First-principles data

At the r2SCAN meta-GGA level, a Ga atom (bonded to 5 O at 1.89 to 2.16 Å) (the lower in coupling of 2 such) in a-Ga2O3 (sample 6, generated by quenching, no defect introduced) (remark: such values missed their lab check; a learned potential made the glass) shows a ⁷¹Ga quadrupolar coupling constant C_Q of -17.5 MHz and an electric-field-gradient (EFG) asymmetry η of 0.57. At the r2SCAN meta-GGA level, a Ga atom (bonded to 4 O; 3.92 Å from the defect) at interstitial H (charge -1; as H on metal; nearest metals Ga at 1.7 Å, Ga at 1.9 Å, In at 3.3 Å, Ga at 3.4 Å and Ga at 3.4 Å) in amorphous indium gallium oxide with an atomic In:Ga ratio of 1:2 (remark: such values missed their lab check; a learned potential made the glass; usually not the lowest form at this charge) shows a ⁷¹Ga quadrupolar coupling constant C_Q of -8.0 MHz and an electric-field-gradient (EFG) asymmetry η of 0.66. At the r2SCAN meta-GGA level, a Ga atom (bonded to 5 O; 3.70 Å from the defect) at an O vacancy holding one H (charge +1; as H on metal; the missing O was bonded to 3 Ga; nearest metals Ga at 1.9 Å, Ga at 2.1 Å, Ga at 2.4 Å, Ga at 3.4 Å and Ga at 3.6 Å) in amorphous indium gallium oxide with an atomic In:Ga ratio of 1:5 (remark: such values missed their lab check; a learned potential made the glass; includes a lasting rearrangement of the glass) shows a ⁷¹Ga quadrupolar coupling constant C_Q of -12.5 MHz and an electric-field-gradient (EFG) asymmetry η of 0.79. According to HSE06 on r2SCAN geometries, a Ga atom (bonded to 5 O at 1.84 to 2.00 Å) in amorphous gallium zinc oxide with an atomic Ga:Zn ratio of 2:1 (sample 8, generated by quenching, no defect introduced) (remark: such values missed their lab check; a learned potential made the glass) has a ⁷¹Ga quadrupolar coupling constant C_Q of 15.4 MHz.